Simulation summary

We ran r²SCAN+D3(BJ) on trigonal PtTeS (space group P3m1, #156) (remark: doubtful: the cell and its end members may not have kept one structure) and found that its enthalpy of mixing ΔH_mix from the P-3m1 end members PtS2 and PtTe2 is 53.51 meV atom⁻¹.